Computed values

C16H14Br2N2O2 (P21/c) was studied in r2SCAN+rVV10, where its quadrupole coupling size (N) equals 3.61 MHz, its highest NQR line (N) equals 3.02 MHz, its field gradient Vzz (Br) equals 73.8 ×10²¹ V/m², its field gradient's asymmetry (Br) equals 0.11, its quadrupole coupling size (Br) equals 551 MHz and its highest NQR line (Br) equals 276 MHz.